DFT results

zinc blende indium monoantimonide (F-43m, #216), Pd atom occupying an In lattice site (Pd_In)
functional: r2SCAN+rVV10
remark: this charge state isn't settled
QTAIM charge of the Pd atom with the defect in the -2 charge state: -0.48 e

zinc blende Ge0.5Si0.5, Pd atom occupying a Ge lattice site (Pd_Ge)
functional: r2SCAN
QTAIM charge of the Pd atom with the defect in the +1 charge state: -0.93 e